Simulation summary

At the r²SCAN level, SrMnFeC2 [I-4m2] shows an ε″ (interband, 0.5 eV) of 21, an ε″ (interband, 0.75 eV) of 26, an ε″ (interband, 1 eV) of 15, an ε″ (interband, 1.25 eV) of 13, an ε″ (interband, 1.5 eV) of 16 and an ε″ (interband, 2 eV) of 14.
According to r²SCAN, EuMn2P2 [P-3m1] has an ε″ (interband, 3 eV) of 8.3 and an ε″ (interband, 5 eV) of 7.9.
According to r²SCAN+rVV10, Sr3Au4Bi2 [C2/m] has an ε″ (interband, 3 eV) of 8.4 and an ε″ (interband, 5 eV) of 6.3.
According to r²SCAN, MgRh3B [Amm2] has an ε″ (interband, 0.5 eV) of 91, an ε″ (interband, 0.75 eV) of 50, an ε″ (interband, 1 eV) of 34, an ε″ (interband, 1.25 eV) of 22, an ε″ (interband, 1.5 eV) of 17 and an ε″ (interband, 2 eV) of 16.